Simulation summary

lithium chromium telluride (LiCrTe2) [R-3m] by DFT (PBEsol) (remark: doubtful: the cell is unstable against strain in DFT) => C11 53.76 GPa, C12 19.94 GPa, C13 22.58 GPa, C33 106.2 GPa, C44 -8.17 GPa
RuGaO4 [P21/c] by DFT (r2SCAN) => cell parameter a 5.479 angstrom, cell parameter along the b axis 4.534 angstrom, unit-cell edge length c 5.483 angstrom, mass density 6.237 g/cm^3, ⟨dNN⟩ 1.941 angstrom, β (conventional cell) 113.4 degrees
BGa3P4 [I-42m], at 12 GPa by DFT (r2SCAN) => mh* (harmonic average over directions) 0.265 m_e
La2Rh4IrAs3 [P-4m2] by r2SCAN-L => N(E) within ~0.2 eV of EF 0.898 states/eV per atom